Formula	System	Method	Remark	Bond length Si-H (q = 0) [Å]	Harmonic Si-H stretch frequency at charge 0 [1/cm]	Anharmonic Si-H stretch wavenumber, charge state 0 [1/cm]	Harmonic Si-D stretch wavenumber at charge state 0 [1/cm]	Anharmonic Si-D stretching frequency, charge state 0 [1/cm]
N on Si's site with added H near the interface of nitrided SiO2 on Si(001)	2.6 Å into the Si from interface 1	r2SCAN	one site in one model; the passivant doesn't stay bonded at the defect; this method missed its lab check	1.469	2322	2259	1670	1638